Task: estimate the PBEsol on r2SCAN geometries result for Sn diffusion by exchange with a vacancy in iridium monosilicide (IrSi) (Pnma) (substitutional on the Si site, paired with a Si vacancy, b < a < c setting, chemical potentials limited by the elemental phases or spontaneous vacancy formation, competing compounds neglected) (remark: the same calculation in r2SCAN missed its lab check; an upper bound; diffusion in real samples may be far faster).
Answer: E_a for diffusion, equilibrium c_v, Ir-rich 3.38 eV and E_a for diffusion, equilibrium c_v, Si-rich 4.83 eV

Task: estimate the r2SCAN result for Ca migration by the vacancy mechanism in WSi2 (I4/mmm) (on Si's site, paired with a vacancy of Si, rich limits set by the pure elements or spontaneous vacancies, ignoring other compounds) (remark: this method missed its lab check; may not be converged with the cell's size; diffusion in real samples may be far faster).
Answer: E_a for diffusion, equilibrium c_v, W-rich 2.07 eV and E_a for diffusion, equilibrium c_v, Si-rich 2.54 eV

Task: estimate the RPBE on r2SCAN geometries result for Ir diffusion by exchange with a vacancy in hafnium carbide (HfC) (Fm-3m) (Hf sublattice, paired with V_Hf, rich limits at the elemental references or the onset of spontaneous vacancy formation, other compounds not considered) (remark: the same calculation in r2SCAN missed its lab check; diffusion in real samples may be far faster).
Answer: E_a for diffusion, equilibrium c_v, Hf-rich 11.30 eV and E_a for diffusion, equilibrium c_v, C-rich 10.18 eV

Q: What does PBEsol on r2SCAN geometries give for K diffusion by exchange with a vacancy in divanadium nitride (V2N) (P-31m) (substitutional on the V site, paired with a V vacancy, chemical potentials limited by the elemental phases or spontaneous vacancy formation, competing compounds neglected) (remark: the same calculation in r2SCAN missed its lab check; diffusion in real samples may be far faster)?
A: The E_a for diffusion, equilibrium c_v, V-rich is 4.84 eV and the E_a for diffusion, equilibrium c_v, N-rich is 3.15 eV.

Task: estimate the optB86b-vdW on r2SCAN geometries result for Li migration by the vacancy mechanism in Ag (Fm-3m) (on Ag's site, paired with a vacancy of Ag) (remark: the same calculation in r2SCAN missed its lab check on differences between solutes).
Answer: E_a for diffusion, equilibrium c_v 1.56 eV and Q at fixed vacancy concentration 0.61 eV

Task: estimate the PBEsol on r2SCAN geometries result for In diffusion by exchange with a vacancy in zirconium nitride (ZrN) (Fm-3m) (N sublattice, paired with V_N, rich limits at the elemental references or the onset of spontaneous vacancy formation, other compounds not considered) (remark: the same calculation in r2SCAN missed its lab check; diffusion in real samples may be far faster).
Answer: E_a for diffusion, equilibrium c_v, Zr-rich 2.99 eV and E_a for diffusion, equilibrium c_v, N-rich 5.96 eV

Task: estimate the PBEsol on r2SCAN geometries result for Mn migration by the vacancy mechanism in RuTi (Pm-3m) (on Ru's site, paired with a vacancy of Ru, rich limits set by the pure elements or spontaneous vacancies, ignoring other compounds) (remark: the same calculation in r2SCAN missed its lab check; an upper bound; diffusion in real samples may be far faster).
Answer: E_a for diffusion, equilibrium c_v, Ru-rich 6.91 eV and E_a for diffusion, equilibrium c_v, Ti-rich 5.40 eV

Task: estimate the optB86b-vdW on r2SCAN geometries result for vanadium diffusion by exchange with a vacancy in zirconium disilicide (ZrSi2) (Cmcm) (on Zr's site, paired with a Zr vacancy, axes c < a < b, rich limits from the pure elements or spontaneous vacancy formation, competing phases ignored) (remark: the same calculation in r2SCAN missed its lab check; an upper bound; diffusion in real samples may be far faster).
Answer: E_a for diffusion, equilibrium c_v, Zr-rich 7.66 eV and E_a for diffusion, equilibrium c_v, Si-rich 5.65 eV

Q: What does optB86b-vdW on r2SCAN geometries give for Nb migration by the vacancy mechanism in ScAl (Pm-3m) (on Al's site, paired with a vacancy of Al, rich limits set by the pure elements or spontaneous vacancies, ignoring other compounds) (remark: the same calculation in r2SCAN missed its lab check; the whole cell distorts, so it may depend on the cell's size; an upper bound; diffusion in real samples may be far faster)?
A: The E_a for diffusion, equilibrium c_v, Sc-rich is 3.28 eV and the E_a for diffusion, equilibrium c_v, Al-rich is 4.23 eV.

Q: What does RPBE on r2SCAN geometries give for Pd diffusion by exchange with a vacancy in Ti2AlC (P63/mmc) (on the Al sublattice, in a pair with one Al vacancy) (remark: the same calculation in r2SCAN missed its lab check; diffusion in real samples may be far faster)?
A: The activation energy of diffusion with equilibrium vacancies, referenced to bulk Al is 3.45 eV.

Q: What does RPBE on r2SCAN geometries give for Rh diffusion by exchange with a vacancy in iridium oxide (IrO2) (P42/mnm) (Ir sublattice, paired with V_Ir, rich limits at the elemental references or the onset of spontaneous vacancy formation, other compounds not considered) (remark: the same calculation in r2SCAN missed its lab check; diffusion in real samples may be far faster)?
A: The E_a for diffusion, equilibrium c_v, Ir-rich is 6.10 eV and the E_a for diffusion, equilibrium c_v, O-rich is 4.28 eV.

Q: What does optB86b-vdW on r2SCAN geometries give for Co diffusion by exchange with a vacancy in Ru2Al3 (I4/mmm) (Al sublattice, paired with V_Al, rich limits at the elemental references or the onset of spontaneous vacancy formation, other compounds not considered) (remark: the same calculation in r2SCAN missed its lab check; an upper bound; diffusion in real samples may be far faster)?
A: The E_a for diffusion, equilibrium c_v, Ru-rich is 2.58 eV and the E_a for diffusion, equilibrium c_v, Al-rich is 3.70 eV.

Task: estimate the optB86b-vdW on r2SCAN geometries result for Y diffusion by exchange with a vacancy in copper dialuminide (CuAl2) (I4/mcm) (Al sublattice, paired with V_Al, rich limits at the elemental references or the onset of spontaneous vacancy formation, other compounds not considered) (remark: the same calculation in r2SCAN missed its lab check; an upper bound; diffusion in real samples may be far faster).
Answer: E_a for diffusion, equilibrium c_v, Cu-rich 1.69 eV and E_a for diffusion, equilibrium c_v, Al-rich 1.93 eV

Task: estimate the r2SCAN result for Ti migration by the vacancy mechanism in RuAl (Pm-3m) (starting from Ti on Ru's site and a vacancy of Ru, whose lowest pair has Ti moved to Al's site, rich limits set by the pure elements or spontaneous vacancies, ignoring other compounds) (remark: this method missed its lab check; an upper bound; diffusion in real samples may be far faster).
Answer: E_a for diffusion, equilibrium c_v, Ru-rich 3.66 eV and E_a for diffusion, equilibrium c_v, Al-rich 2.23 eV

Q: What does optB86b-vdW on r2SCAN geometries give for Ge diffusion by exchange with a vacancy in Mo3Al (Pm-3n) (initial Ge substitution on the Mo sublattice with an Mo vacancy, most stable pair places Ge on an Al site, chemical-potential bounds set by the pure elements or zero vacancy formation energy, no other compounds considered) (remark: the same calculation in r2SCAN missed its lab check; an upper bound; diffusion in real samples may be far faster)?
A: The E_a for diffusion, equilibrium c_v, Mo-rich is 4.84 eV and the E_a for diffusion, equilibrium c_v, Al-rich is 4.54 eV.

Q: What does r2SCAN give for Rh migration by the vacancy mechanism in Ti (P63/mmc) (on Ti's site, paired with a vacancy of Ti) (remark: this method missed its lab check on differences between solutes; a lower path may be missing)?
A: The E_a for diffusion, equilibrium c_v is 2.83 eV and the Q at fixed vacancy concentration is 0.49 eV.

Q: What does optB86b-vdW on r2SCAN geometries give for Ge diffusion by exchange with a vacancy in titanium disilicide (TiSi2) (Cmcm) (substituting for Si, with an Si vacancy partner, cell setting a < c < b, rich conditions bounded by the elemental phases or by spontaneous vacancy formation, other compounds neglected) (remark: the same calculation in r2SCAN missed its lab check; diffusion in real samples may be far faster)?
A: The E_a for diffusion, equilibrium c_v, Ti-rich is 0.67 eV and the E_a for diffusion, equilibrium c_v, Si-rich is 1.52 eV.

Task: estimate the optB86b-vdW on r2SCAN geometries result for Rh diffusion by exchange with a vacancy in rhenium (Re) (P63/mmc) (on the Re sublattice, in a pair with one Re vacancy) (remark: the same calculation in r2SCAN missed its lab check on differences between solutes).
Answer: E_a for diffusion, equilibrium c_v 5.32 eV and Q at fixed vacancy concentration 1.98 eV

Q: What does optB86b-vdW on r2SCAN geometries give for La diffusion by exchange with a vacancy in OsAl (Pm-3m) (Al sublattice, paired with V_Al, rich limits at the elemental references or the onset of spontaneous vacancy formation, other compounds not considered) (remark: the same calculation in r2SCAN missed its lab check; an upper bound; diffusion in real samples may be far faster)?
A: The E_a for diffusion, equilibrium c_v, Os-rich is 5.42 eV and the E_a for diffusion, equilibrium c_v, Al-rich is 6.16 eV.

Q: What does r2SCAN give for K diffusion by exchange with a vacancy in tantalum nitride (TaN) (P-62m) (Ta sublattice, paired with V_Ta, rich limits at the elemental references or the onset of spontaneous vacancy formation, other compounds not considered) (remark: this method missed its lab check; may not be converged with the cell's size; diffusion in real samples may be far faster)?
A: The E_a for diffusion, equilibrium c_v, Ta-rich is 6.99 eV and the E_a for diffusion, equilibrium c_v, N-rich is 4.30 eV.

Task: estimate the PBEsol on r2SCAN geometries result for Ni diffusion by exchange with a vacancy in vanadium nitride (VN) (P-6m2) (substitutional on the V site, paired with a V vacancy, chemical potentials limited by the elemental phases or spontaneous vacancy formation, competing compounds neglected) (remark: the same calculation in r2SCAN missed its lab check; diffusion in real samples may be far faster).
Answer: E_a for diffusion, equilibrium c_v, V-rich 6.82 eV and E_a for diffusion, equilibrium c_v, N-rich 4.06 eV

Q: What does PBEsol on r2SCAN geometries give for Os diffusion by exchange with a vacancy in titanium diboride (TiB2) (P6/mmm) (Ti sublattice, paired with V_Ti, rich limits at the elemental references or the onset of spontaneous vacancy formation, other compounds not considered) (remark: the same calculation in r2SCAN missed its lab check; may not be converged with the cell's size; diffusion in real samples may be far faster)?
A: The E_a for diffusion, equilibrium c_v, Ti-rich is 10.85 eV and the E_a for diffusion, equilibrium c_v, B-rich is 7.47 eV.

Q: What does PBEsol on r2SCAN geometries give for Bi diffusion by exchange with a vacancy in niobium nitride (NbN) (P-6m2) (N sublattice, paired with V_N, rich limits at the elemental references or the onset of spontaneous vacancy formation, other compounds not considered) (remark: the same calculation in r2SCAN missed its lab check; an upper bound; diffusion in real samples may be far faster)?
A: The E_a for diffusion, equilibrium c_v, Nb-rich is 5.22 eV and the E_a for diffusion, equilibrium c_v, N-rich is 7.88 eV.

Q: What does RPBE on r2SCAN geometries give for Sb diffusion by exchange with a vacancy in titanium carbide (TiC) (Fm-3m) (Ti sublattice, paired with V_Ti, rich limits at the elemental references or the onset of spontaneous vacancy formation, other compounds not considered) (remark: the same calculation in r2SCAN missed its lab check; a lower path may be missing; diffusion in real samples may be far faster)?
A: The E_a for diffusion, equilibrium c_v, Ti-rich is 7.36 eV and the E_a for diffusion, equilibrium c_v, C-rich is 6.86 eV.

Task: estimate the r2SCAN result for Sn diffusion by exchange with a vacancy in hafnium (Hf) (P63/mmc) (on the Hf sublattice, in a pair with one Hf vacancy) (remark: this method missed its lab check on differences between solutes).
Answer: E_a for diffusion, equilibrium c_v 3.39 eV and Q at fixed vacancy concentration 0.87 eV

Task: estimate the optB86b-vdW on r2SCAN geometries result for Bi diffusion by exchange with a vacancy in TiTaN2 (I41/amd) (atomically ordered alloy, impurity substituting for nitrogen and paired with a vacant nitrogen site) (remark: the same calculation in r2SCAN missed its lab check; diffusion in real samples may be far faster).
Answer: activation energy for diffusion including the vacancy formation energy relative to N2 4.20 eV

Task: estimate the r2SCAN result for Zn diffusion by exchange with a vacancy in rhodium aluminide (RhAl) (Pm-3m) (Rh sublattice, paired with V_Rh, rich limits at the elemental references or the onset of spontaneous vacancy formation, other compounds not considered) (remark: this method missed its lab check; an upper bound; diffusion in real samples may be far faster).
Answer: E_a for diffusion, equilibrium c_v, Rh-rich 5.24 eV and E_a for diffusion, equilibrium c_v, Al-rich 3.46 eV

Task: estimate the RPBE on r2SCAN geometries result for Cu diffusion by exchange with a vacancy in titanium monosilicide (TiSi) (Pnma) (Si-site substitution plus Si vacancy, b < c < a cell convention, element-rich limits at the elemental phases or spontaneous vacancy onset, ignoring other compounds) (remark: the same calculation in r2SCAN missed its lab check; an upper bound; diffusion in real samples may be far faster).
Answer: E_a for diffusion, equilibrium c_v, Ti-rich 3.84 eV and E_a for diffusion, equilibrium c_v, Si-rich 5.32 eV

Q: What does PBEsol on r2SCAN geometries give for Os migration by the vacancy mechanism in TaC (Fm-3m) (on C's site, paired with a vacancy of C, rich limits set by the pure elements or spontaneous vacancies, ignoring other compounds) (remark: the same calculation in r2SCAN missed its lab check; diffusion in real samples may be far faster)?
A: The E_a for diffusion, equilibrium c_v, Ta-rich is 2.51 eV and the E_a for diffusion, equilibrium c_v, C-rich is 2.94 eV.

Task: estimate the RPBE on r2SCAN geometries result for Cr diffusion by exchange with a vacancy in titanium trialuminide (TiAl3) (I4/mmm) (initial Cr substitution on the Al sublattice with an Al vacancy, most stable pair places Cr on a Ti site, chemical-potential bounds set by the pure elements or zero vacancy formation energy, no other compounds considered) (remark: the same calculation in r2SCAN missed its lab check; an upper bound; diffusion in real samples may be far faster).
Answer: E_a for diffusion, equilibrium c_v, Ti-rich 2.48 eV and E_a for diffusion, equilibrium c_v, Al-rich 3.00 eV

Task: estimate the RPBE on r2SCAN geometries result for Sn diffusion by exchange with a vacancy in vanadium aluminum carbide (V2AlC) (P63/mmc) (on the Al sublattice, in a pair with one Al vacancy) (remark: the same calculation in r2SCAN missed its lab check; diffusion in real samples may be far faster).
Answer: activation energy of diffusion with equilibrium vacancies, referenced to bulk Al 3.09 eV

Task: estimate the PBEsol on r2SCAN geometries result for Sb diffusion by exchange with a vacancy in tungsten carbide (WC) (P-6m2) (W sublattice, paired with V_W, rich limits at the elemental references or the onset of spontaneous vacancy formation, other compounds not considered) (remark: the same calculation in r2SCAN missed its lab check; diffusion in real samples may be far faster).
Answer: E_a for diffusion, equilibrium c_v, W-rich 10.23 eV and E_a for diffusion, equilibrium c_v, C-rich 9.74 eV